| Crystal | Symmetry | Case | Theory | Remark | Result |
|---|---|---|---|---|---|
| TaCrGaC | P-6m2 | neutral Ga-on-Cr antisite, 32-atom cell | r2SCAN | - | density of states within about 0.4 eV of the Fermi level 0.382 states/eV per atom; spin polarisation near the Fermi level 27.26 %; largest spin moment on one atom 1.985 μB |
| CV3 | Cmcm | tantalum atom occupying a vanadium lattice site (Ta_V) (15-fold site), 1 of 18 replaced | SOGGA11 | - | density of states within about 0.4 eV of the Fermi level 0.576 states/eV per atom |
| BNi4Yb | P6/mmm | palladium atom occupying a nickel lattice site (Pd_Ni) (6-fold site), 1 of 24 replaced | r2SCAN | 4f moments left out | density of states within about 0.4 eV of the Fermi level 0.737 states/eV per atom; net spin moment of the cell 0.000 μB; largest spin moment on one atom 0.001 μB |
| Cu2Yb | P63/mmc | neutral copper-on-ytterbium antisite defect (Cu_Yb), Yb-rich environment, 36 atoms per supercell | PBEsol | - | formation energy 1.19 eV |
| GaTi3 | Pm-3m | - | WC | doubtful | mean Fermi velocity 2.008 10⁵ m/s |
| Cr2O4Ti | C2/c | - | PBE0 | - | calculated widest gap near the Fermi level 3.699 eV; calculated gap between filled and empty levels 3.699 eV; largest spin moment on one atom 3.174 μB |
| MnRh5Se8 | I-4m2 | neutral H interstitial, 28-atom cell, from the pure elements | PET-OMat-S (machine-learned potential) | - | formation energy -0.12 eV |
| MgNiPt2 | I4/mmm | (100)-oriented surface, 3.9 Å thick film | r2SCAN | - | net magnetic moment 0.27 μB/atom |
| Rb2S4ScY | P-3m1 | (11-20)-oriented surface, 3.9 Å thick film | HISS | - | ionization energy 6.12 eV |
| Ga6AlCN6 | C2 | middle pair | PBEsol0 | doubtful: the run may have ended in a false, metastable or unconverged electronic or spin state | calculated widest gap near the Fermi level 2.557 eV; net spin moment of the cell 0.222 μB; largest spin moment on one atom 0.134 μB |
| MgPt8 | I4/mmm | nickel atom occupying a platinum lattice site (Ni_Pt) (next to 1 Mg and 11 Pt), 1 of 24 replaced | HSE06 | - | density of states within about 0.4 eV of the Fermi level 0.741 states/eV per atom |
| CGeHfZr | P-6m2 | neutral hafnium vacancy (V_Hf), 32-atom host supercell, chemical potentials taken from the elemental phases | r2SCAN | doubtful | formation energy 4.63 eV |
| CsRbTlSb | Imm2 | (010) surface, 6.2 Å film | PET-OMat-S+D3(BJ) (machine-learned potential) | - | surface energy 0.18 J/m2 |
| Co2PdSc3 | P4/mmm | (110)-oriented surface, 8.9 Å thick film | BEEF-vdW | - | net magnetic moment 0.09 μB/atom |
| GeMg2PtSr | I4mm | indium atom occupying a magnesium lattice site (In_Mg), 1 of 10 replaced | rVV10 | - | density of states within about 0.4 eV of the Fermi level 0.435 states/eV per atom |
| Cr3Mn3Te8 | R-3m | iron atom occupying a manganese lattice site (Fe_Mn) (6-fold site), 1 of 6 replaced | PBEsol+DMFT | - | largest lasting moment of a d shell in the paramagnet 4.132 μB; largest instantaneous moment of a d shell 4.201 μB |
| In3Se4 | R-3m | two-dimensional (2D) nanosheet, 1L | r2SCAN+D3(BJ) | - | cleavage energy 0.30 J/m2 |
| ordered SrSe0.75Te0.25 | I4/mmm | - | PBEsol | doubtful | mean electron effective mass 0.36 m_e |
| BaLa2Zn3 | P4/mmm | (110)-oriented surface, 8.0 Å thick film | r2SCAN | - | density of states within about 0.2 eV of the Fermi level 0.928 states/eV per atom |
| CdI2-type zirconium ditelluride | - | palladium atom occupying a zirconium lattice site (Pd_Zr), 1 of 9 replaced | r2SCAN+rVV10 | - | density of states within about 0.4 eV of the Fermi level 0.314 states/eV per atom |
| Al4Ru5Ti | P4/mmm | (110)-oriented surface, 8.5 Å thick film | HISS | - | work function 4.76 eV |
| S2Se2SnTi | Imm2 | (110)-oriented surface, 15.3 Å thick film | PBEsol | - | surface energy 0.28 J/m2 |
| AgBa2In4Zn3 | C222 | gallium atom occupying an indium lattice site (Ga_In) (site 2 of 3), 1 of 12 replaced | PBEsol | - | lattice constant a 6.655 Å; lattice constant b 6.690 Å; lattice constant c 11.12 Å; mean distance from the doped site to its 4 nearest neighbours 2.651 Å; change in volume per atom -0.971 % |
| orthorhombic barium germanate | - | (100)-oriented surface, 4.6 Å thick film | PBEsol | - | surface energy 0.52 J/m2 |
| Ir2NiO6 | P42/mnm | (101)-oriented surface, 8.0 Å thick film | PBEsol | - | work function 6.13 eV |
| MnS2 (manganese disulfide) | P-3m1 | two-dimensional (2D) nanosheet, 2L | HSE03 | - | largest spin moment on one atom 3.427 μB |
| In2N7Sc2Y3 | Imm2 | - | HSE06 | - | calculated widest gap near the Fermi level 1.739 eV; calculated gap between filled and empty levels 1.739 eV |
| Al2PZr6 | P-62m | neutral zirconium vacancy (V_Zr) (11-fold site), 27-atom simulation cell | r2SCAN | - | mean outward shift of the defect site's first shell of neighbours -0.101 Å; largest shift of a host atom 0.337 Å |
| AlCrFeHf | F-43m | (110)-oriented surface, 4.3 Å thick film | PBEsol+SOC | - | largest spin moment on one atom 2.523 μB; largest orbital moment on one atom, in size 0.035 μB |
| CoMnRhSi | F-43m | (110)-oriented surface, 8.1 Å thick film | PBEsol | - | net magnetic moment 1.11 μB/atom |
| ordered Rb0.5K0.5InSbH | Pm | - | HSE06 | - | energy of mixing from KInSbH and RbInSbH in the R3m structure 0.452 meV/atom |
| L12 Ir3Ti | Pm-3m | - | optB88-vdW | - | density of states within about 0.4 eV of the Fermi level 0.742 states/eV per atom |